## Ga₂SeTe₂ in Imm2, under an applied pressure of 8 GPa
DFT (PBEsol) results
V/N: 24.3 A^3/atom

## InAlPSb in Pmm2
r2SCAN0 results
calculated smallest direct gap: 1.722 eV

## KLi₂As in R3̄m
DFT (PBEsol) results
ΔE_f: -0.58 eV per atom

## In2Ge2Ga2TeSe5 in Amm2
DFT (PBEsol) results
ΔE_f: -0.31 eV per atom

## Na₂CsNbO₄ in I4̄2m, under biaxial strain of -3% in the (001) plane
r2SCAN meta-GGA results
calculated smallest direct gap: 4.501 eV

## ZrZnGa₂ in P4/mmm
DFT-LDA results
density of states within about 0.2 eV of the Fermi energy: 0.268 states/eV per atom
average electron speed at the Fermi level: 8.358 10⁵ m/s

## Ba₂SrCa₇Zn₂ in I4mm, constrained to the Ba₂SrCa₇Mg₂ lattice
r2SCAN meta-GGA results
lowest zone-centre optic mode frequency (negative when imaginary): 38.78 cm⁻¹

## ordered W₀.₅Mo₀.₅ in Cmmm
LAK results
density of states within about 0.2 eV of the Fermi energy: 0.446 states/eV per atom
average electron speed at the Fermi level: 8.070 10⁵ m/s

## AgRhS2 in R-3m
DFT (PBEsol) results
lowest zone-centre optic mode frequency (negative when imaginary): 67.96 cm⁻¹

## ZrMoS4 in Pmmn
rVV10 results
lowest zone-centre optic mode frequency (negative when imaginary): 22.39 cm⁻¹

## Ga₅AlP₄Sb₂ in Pmm2, under biaxial strain of -1.5% in the (001) plane
HSE06 hybrid DFT results
remark: without LO-TO splitting
highest-frequency Γ mode without LO–TO splitting: 427 cm⁻¹

## magnesium orthosilicate in P3̄m1, uniaxial strain ε = +2.4% along [11̄00]
HSE06 hybrid DFT results
calculated smallest direct gap: 6.589 eV
experiment: unstrained Mg2SiO4 (forsterite, Pnma): band gap = 8.8 eV (298 K, approximate value)

## Ir₂PtAl₄ in R3̄m
TM results
density of states within about 0.2 eV of the Fermi energy: 0.260 states/eV per atom

## TaRu₂Ge in Fm3̄m
DFT-LDA results
density of states within about 0.2 eV of the Fermi energy: 1.376 states/eV per atom
average electron speed at the Fermi level: 2.015 10⁵ m/s

## Mg₃RhGa₂ in Immm, uniaxial strain ε = +2% along [100]
HSE06 hybrid DFT results
remark: doubtful: it relaxed to a cell whose proportions differ from the given one's by over 8%
lowest zone-centre optic mode frequency (negative when imaginary): 73.36 cm⁻¹

## ScZrRuIr in F4̄3m
DFT (PBEsol) results
direction-averaged ω_p: 3.417 eV
direction-averaged resistivity scaling figure of merit (ρ_0λ): 22.82 10⁻¹⁶ Ω m²
ν_H: 0.306
aggregate compressional wave velocity V_P: 5.327 km/s
polycrystalline shear wave velocity: 2.819 km/s
Θ_D (elastic): 367.8 K